First-principles data

| Compound | Space group | Method | Lattice parameter a [angstrom] | Lattice parameter b [angstrom] | Cell length c [angstrom] | Density ρ [g/cm3] | ⟨d_NN⟩ [angstrom] |
|---|---|---|---|---|---|---|---|
| orthorhombic Sn5Cd3O8 | Fmm2, orthorhombic | rev-vdW-DF2 | 11.06 | 11.10 | 9.203 | 6.223 | 2.193 |